Formula; Space group; Functional; Result
Ga3RhSr4; Pmm2; r2SCAN meta-GGA; "occupation n_4d per Rh atom 8.8; barycentre of the filled part of the Rh 4d band referenced to the Fermi energy -1.91 eV; occupation n_4s per Ga atom 1.4; barycentre of the filled part of the Ga 4s band referenced to the Fermi energy -6.02 eV; occupation n_4p per Ga atom 2.8; barycentre of the filled part of the Ga 4p band referenced to the Fermi energy -1.57 eV"
Sn12Pt4Y; Im-3; r2SCAN meta-GGA; "occupation n_5p per Sn atom 2.5; barycentre of the filled part of the Sn 5p band referenced to the Fermi energy -3.00 eV"
GaKCs2P2; Ibam; r²SCAN+rVV10; "occupation n_4p per Ga atom 2.0; occupation n_3p per P atom 4.3; normalized first moment of the occupied P 3p projected density of states about the VBM -1.29 eV"
Pd6CuZn5; Cmmm; r2SCAN meta-GGA; "occupation n_4d per Pd atom 9.6; barycentre of the filled part of the Pd 4d band referenced to the Fermi energy -3.23 eV; occupation n_3d per Cu atom 9.8; barycentre of the filled part of the Cu 3d band referenced to the Fermi energy -2.40 eV; occupation n_3d per Zn atom 10; barycentre of the filled part of the Zn 3d band referenced to the Fermi energy -7.42 eV"
C6H5NO2S3; P21/c; r²SCAN+rVV10; "occupation n_2p per C atom 2.5; normalized first moment of the occupied C 2p projected density of states about the VBM -6.00 eV; occupation n_1s per H atom 0.7; normalized first moment of the occupied H 1s projected density of states about the VBM -5.57 eV; occupation n_2p per O atom 4.6; normalized first moment of the occupied O 2p projected density of states about the VBM -4.48 eV"
Ni2Lu3Ge3; Cmcm; r2SCAN meta-GGA; "occupation n_5d per Lu atom 2.2; barycentre of the filled part of the Lu 5d band referenced to the Fermi energy -2.98 eV; occupation n_4f per Lu atom 14; barycentre of the filled part of the Lu 4f band referenced to the Fermi energy -4.95 eV; occupation n_3d per Ni atom 8.8; barycentre of the filled part of the Ni 3d band referenced to the Fermi energy -2.15 eV"
Tl3Mn2USe6; C2/m; r²SCAN+rVV10; "occupation n_6s per Tl atom 1.9; normalized first moment of the occupied Tl 6s projected density of states about the VBM -4.91 eV; occupation n_6p per Tl atom 1.0; occupation n_3d per Mn atom 5.3; normalized first moment of the occupied Mn 3d projected density of states about the VBM -3.17 eV; occupation n_6d per U atom 2.6"
IrNi12Ge3; P4/mmm; r2SCAN meta-GGA; "occupation n_4p per Ge atom 3.1; barycentre of the filled part of the Ge 4p band referenced to the Fermi energy -4.99 eV"
Al3PtLa; Pnma; r2SCAN meta-GGA; "occupation n_5d per La atom 2.4; barycentre of the filled part of the La 5d band referenced to the Fermi energy -1.99 eV; occupation n_4f per La atom 0.1; barycentre of the filled part of the La 4f band referenced to the Fermi energy -1.52 eV; occupation n_5d per Pt atom 9.0; barycentre of the filled part of the Pt 5d band referenced to the Fermi energy -4.44 eV"
Tl4Zn3F10; I4/mmm; r2SCAN meta-GGA; "occupation n_6s per Tl atom 1.9; normalized first moment of the occupied Tl 6s projected density of states about the VBM -2.02 eV; occupation n_6p per Tl atom 0.5; normalized first moment of the occupied Tl 6p projected density of states about the VBM -3.32 eV; occupation n_3d per Zn atom 10; normalized first moment of the occupied Zn 3d projected density of states about the VBM -3.83 eV"
SeS2; P1; r²SCAN+rVV10; "occupation n_4p per Se atom 4.0; normalized first moment of the occupied Se 4p projected density of states about the VBM -2.90 eV; occupation n_3p per S atom 4.1; normalized first moment of the occupied S 3p projected density of states about the VBM -3.54 eV"
AuYSi; P63/mmc; r2SCAN meta-GGA; "occupation n_4d per Y atom 2.0; barycentre of the filled part of the Y 4d band referenced to the Fermi energy -2.81 eV; occupation n_5d per Au atom 9.5; barycentre of the filled part of the Au 5d band referenced to the Fermi energy -5.72 eV; occupation n_3p per Si atom 3.4; barycentre of the filled part of the Si 3p band referenced to the Fermi energy -2.98 eV"
GaPt3Ti; C2/c; r2SCAN meta-GGA; "occupation n_4p per Ga atom 2.5; barycentre of the filled part of the Ga 4p band referenced to the Fermi energy -4.41 eV"
Tl5AsS4Cl2; Amm2; r²SCAN+rVV10; "occupation n_6s per Tl atom 1.9; normalized first moment of the occupied Tl 6s projected density of states about the VBM -4.11 eV; occupation n_6p per Tl atom 0.9; occupation n_4s per As atom 1.4; normalized first moment of the occupied As 4s projected density of states about the VBM -13.05 eV; occupation n_4p per As atom 2.7"
Co2La5Te2; Cmcm; r²SCAN+rVV10; "occupation n_5d per La atom 2.3; barycentre of the filled part of the La 5d band referenced to the Fermi energy -1.88 eV; occupation n_4f per La atom 0.2; barycentre of the filled part of the La 4f band referenced to the Fermi energy -1.60 eV; occupation n_3d per Co atom 7.8; barycentre of the filled part of the Co 3d band referenced to the Fermi energy -2.28 eV"
NbNpBa2O6; C2/m; r²SCAN+U; "occupation n_5p per Ba atom 5.9; normalized first moment of the occupied Ba 5p projected density of states about the VBM -13.68 eV; occupation n_6d per Np atom 1.3; normalized first moment of the occupied Np 6d projected density of states about the VBM -5.14 eV; occupation n_5f per Np atom 4.2; normalized first moment of the occupied Np 5f projected density of states about the VBM -0.52 eV"
C14H8N6O4Pb; P21212; r²SCAN+rVV10; "occupation n_2p per O atom 4.7; normalized first moment of the occupied O 2p projected density of states about the VBM -3.54 eV; occupation n_2p per N atom 3.3; normalized first moment of the occupied N 2p projected density of states about the VBM -4.83 eV; occupation n_1s per H atom 0.6; normalized first moment of the occupied H 1s projected density of states about the VBM -6.64 eV"
MnBi2F8; C2/m; r²SCAN+U; "occupation n_2p per F atom 5.7; normalized first moment of the occupied F 2p projected density of states about the VBM -3.32 eV"
Zn6Ag5; Immm; r2SCAN meta-GGA; "occupation n_4d per Ag atom 9.9; barycentre of the filled part of the Ag 4d band referenced to the Fermi energy -5.42 eV; occupation n_3d per Zn atom 10; barycentre of the filled part of the Zn 3d band referenced to the Fermi energy -7.77 eV"
UFr3Br6; P21/c; r²SCAN+U; "occupation n_6d per U atom 1.7; occupation n_5f per U atom 3.2; normalized first moment of the occupied U 5f projected density of states about the VBM -0.07 eV; occupation n_4p per Br atom 5.6; normalized first moment of the occupied Br 4p projected density of states about the VBM -3.19 eV"
VAl2Sr3O9; P-3m1; r2SCAN meta-GGA; "occupation n_3p per Al atom 0.6; barycentre of the filled part of the Al 3p band referenced to the Fermi energy -4.04 eV; occupation n_3d per V atom 2.9; barycentre of the filled part of the V 3d band referenced to the Fermi energy -3.94 eV; occupation n_2p per O atom 5.1; barycentre of the filled part of the O 2p band referenced to the Fermi energy -2.38 eV"
Cr2Na2SbS6; C2/m; r2SCAN meta-GGA; "occupation n_3d per Cr atom 4.7; normalized first moment of the occupied Cr 3d projected density of states about the VBM -2.69 eV; occupation n_5s per Sb atom 1.7; normalized first moment of the occupied Sb 5s projected density of states about the VBM -9.13 eV; occupation n_5p per Sb atom 2.3; occupation n_3p per S atom 4.8"
InZnTlF6; Imma; r2SCAN meta-GGA; "occupation n_5s per In atom 0.4; normalized first moment of the occupied In 5s projected density of states about the VBM -5.60 eV; occupation n_5p per In atom 0.5; normalized first moment of the occupied In 5p projected density of states about the VBM -3.88 eV; occupation n_2p per F atom 5.6; normalized first moment of the occupied F 2p projected density of states about the VBM -2.89 eV"
Rh6Hf2B; Fm-3m; r2SCAN meta-GGA; "occupation n_5d per Hf atom 2.8; barycentre of the filled part of the Hf 5d band referenced to the Fermi energy -3.02 eV; occupation n_4d per Rh atom 8.2; barycentre of the filled part of the Rh 4d band referenced to the Fermi energy -2.96 eV; occupation n_2p per B atom 2.4; barycentre of the filled part of the B 2p band referenced to the Fermi energy -5.07 eV"